Simulation summary

Crystal & Case & Theory & Remark & Isotropic ²⁷Al hyperfine coupling a [MHz] & Axial ²⁷Al hyperfine coupling b (A∥ = a + 2b) [MHz] \\
\hline
AlN & Sb at the N position (SbN), charge +1, spin 1/2, about C3v symmetry, nucleus: Al with 4 N at 1.85 to 1.95 Å and 1 Al at 2.61 Å, 4.73 Å from the atom with the most spin, mean of 3 alike & HSE06 & the isotropic part lacks core polarization & 7.95 & 1.57 \\